Simulation summary

## CuNbO3 in P21/c
r²SCAN results
highest infrared-active longitudinal optical mode frequency: 776 1/cm

## CsMgPO4 in P21/c
r²SCAN results
rms vibrational amplitude of P in the a direction at 298 K: 0.094 angstrom
RMS atomic displacement (P, b axis, 298 K): 0.106 angstrom
root mean square atomic displacement (P, ∥ c, 298 K): 0.100 angstrom
rms vibrational amplitude of O in the a direction at 298 K: 0.140 angstrom
RMS atomic displacement (O, b axis, 298 K): 0.156 angstrom
root mean square atomic displacement (O, ∥ c, 298 K): 0.163 angstrom